DFT results

r²SCAN predicts that Sr<sub>2</sub>Fe<sub>2</sub>Ge<sub>2</sub>C (#12) has a d ln M/d ln V of 0.43 and a bulk modulus −V(∂P/∂V) of 44.2 GPa. r²SCAN gives Ta<sub>2</sub>Mn<sub>3</sub>Ni (#166) a d ln M/d ln V of 1.89 and a bulk modulus −V(∂P/∂V) of 144 GPa. r²SCAN predicts that VNiRuPt (#47) has a d ln M/d ln V of 5.84 and a bulk modulus −V(∂P/∂V) of 226 GPa. r²SCAN gives HfFe2P2 (P-3m1) a d ln M/d ln V of 2.51 and a bulk modulus −V(∂P/∂V) of 127 GPa.